DFT results

compound; space group; theory; remark; BaLaCuS2Se–BaLaCuS2Te mixing energy (Cmcm endmembers as reference) [meV/atom]
Ba2La2Cu2S4TeSe; Amm2; PBEsol+D3; doubtful: the cell and its end members may not have kept one structure; 5.026